[r2SCAN+rVV10//rev-vdW-DF2] reaction Co(acac)2(g) + 2 SiH2Cl2(g) → CoSi2(s) + 3 C2H2(g) + 4 CO(g) + 4 H2(g) + 4 HCl(g), acac: acetylacetonate (remark: this method missed its lab check, putting depositions too far uphill): ΔE_elec of reaction = 16.34 eV, free energy of reaction, ΔG_r, at 200 °C and a partial pressure of 1 bar for each gas = 6.74 eV, free energy of reaction, ΔG_r, at 300 °C and a partial pressure of 1 bar for each gas = 5.05 eV, free energy of reaction, ΔG_r, at 400 °C and a partial pressure of 1 bar for each gas = 3.34 eV
[DFT (r2SCAN)] Ge-doped InGaZnO4 (R3m, 11.1% of Ga sites substituted, 1.4×10²¹ cm⁻³), Ga and Zn ordered into separate layers, periodic impurities in the neutral charge state, lattice vectors from r2SCAN before doping, SOC off (remark: not checked against measurements): impurity scattering potential for electrons (rms matrix element times cell volume) at q = 0.73 Å⁻¹ and 1.51 eV from the conduction band edge = 53 eV Å³
[PBEsol ΔSCF on r2SCAN geometries] alpha-quartz SiO2 [P3221], C on Si's site next to interstitial H, charge -1, atom: O with 1 Si at 1.55 Å, 1.7 Å from the defect (remark: such values missed their lab check): O 1s core-level shift (CLS) referenced to the ideal bulk crystal = -4.43 eV
[RPBE on PBEsol geometries] Mo [Im-3m], Zr on Mo's site at the 1/2⟨111⟩ edge dislocation, Burgers vector 1/2⟨111⟩, line along ⟨112⟩, glide plane (110), one defect per 7.7 Å of line (remark: the same calculation in r2SCAN missed its lab check in other metals): binding energy to the dislocation (positive = attractive) = 0.92 eV
[r2SCAN-D4//ωB97X-D3(BJ)] the gas-phase ion-pair formation e⁻ + OsMe4 → OsMe3⁺ + CH3⁻ + e⁻ (remark: not checked against measurements): thermochemical threshold at 0 K = 9.97 eV
[harmonic transition-state theory on rev-vdW-DF2] elementary step SiCl3OCH(CH3)2* + * → SiCl2OCH(CH3)2* + Cl* on C54-TiSi2(111) with Si termination (remark: this method missed its lab check on barriers): log₁₀ of the forward rate constant k_f (s⁻¹) at 200 °C = 5.2, log₁₀ of the forward rate constant k_f (s⁻¹) at 300 °C = 6.5, log₁₀ of the forward rate constant k_f (s⁻¹) at 400 °C = 7.4, log10(k_rev/s⁻¹) at 300 °C, per site at unit coverages = -0.2, base-10 logarithm of the reactive sticking coefficient at 300 °C = -6.3
[hybrid DFT (HSE06)] BaOs4Sb12 skutterudite, r2SCAN-optimized geometry: v_F (Fermi-surface average) = 3.20 ×10⁵ m/s
[PBE0-D3(BJ)//ωB97X-D3(BJ)] gas-phase ion-pair formation e⁻ + Bi(vinyl)3 → Bi(vinyl)2⁺ + C2H3⁻ + e⁻ (remark: not checked against measurements): thermochemical threshold at 0 K = 8.78 eV
[PBE0-D3(BJ)//ωB97X-D3(BJ)] the gas-phase abstraction WOCl4 + H → WOCl3 + HCl (remark: the same calculation in ωB97M-V missed its lab check on transition metals' reaction enthalpies; strong spin-orbit coupling is left out): enthalpy change of the reaction at 298 K = -136.6 kJ/mol
[transition-state theory on rev-vdW-DF2//r2SCAN+rVV10] bare (110) face of tungsten, reaction Mo(C6H6)2 → C12H11Mo* + H* (by C-H scission) at a full inhibitor layer of acetic acid (bound by AcOH → C2H3O2* + ½ H2; 7.4 per nm²), surface cell area 1.48 nm², p = 10 Pa (remark: not checked against measurements; from a constrained structure, not a true saddle; the inhibitors move aside, over an unknown barrier; with estimated vibrations): log10 of the first-order rate constant for reaction of the adsorbed species, in s⁻¹, at 250 °C = -53.1
[rev-vdW-DF2] CH adsorbed on Co/Si-terminated CoSi(100) precovered with 12.8 Si per nm², 1.17 nm² cell: d_min(C–Si), adsorbate C to surface Si = 1.78 Å, C–H bond length in the adsorbate = 1.09 Å
[hybrid DFT (HSE06)] HfO2 [Pca21], Ti on Hf's site, in its lowest form at each charge (remark: not checked against measurements): lowest principal elastic dipole moment at charge 0 (positive sign: defect expands the lattice) = -7.9 eV, second-largest principal component of the elastic dipole tensor for charge state 0 (positive if the defect expands the lattice) = -5.5 eV, largest eigenvalue of the defect force-dipole tensor at charge 0 (positive when the defect expands the lattice) = -2.1 eV
[r2SCAN+rVV10] coherently strained Rh on Pt(111), 1 ML thick (remark: the slab's magnetism may be an artefact): work function = 5.17 eV, minimum interatomic distance between the first monolayer and substrate Pt = 2.70 Å, q_Bader per atom (first layer) = 0.06 e, abs(m_s) per atom in the topmost layer, Hirshfeld partitioning = 1.25 Bohr magnetons, ε_d − E_F (top layer) = -1.76 eV
[CCSD(T)//PBE0-D3(BJ)] gas-phase reaction Ru(Me-amd)2(CO)2 + NH3 → Ru(NH2)(Me-amd)(CO)2 + HMe-amd, Me-amd: N,N'-dimethylacetamidinato (remark: not checked against measurements): reaction enthalpy ΔH_r at T = 298 K = 128.5 kJ/mol
[LDA on r2SCAN+rVV10 geometries] short-circuited IrO2(101)/wz-GaN(0001)/IrO2(101) heterostructure with each electrode terminated by its O plane, d = 8 cation planes, rutile IrO2 strained to be commensurate with the film, one domain (remark: the same calculation in r2SCAN+rVV10 missed its lab check; the electrode is strained by up to 5.6%; an interface reacted; includes any change in the interface's bonding): electron barrier with polarization pointing away from the electrode minus that with it pointing toward the electrode = -0.59 eV
[rev-vdW-DF2] NH adsorbed on the (110) facet of Al3Ta with Al as the terminating layer: q_ads (Bader) = -1.52 e, adsorbate-induced work function change, one adsorbate per 1.4 nm² = -0.14 eV, highest-frequency harmonic mode of the adsorbate = 3443 cm⁻¹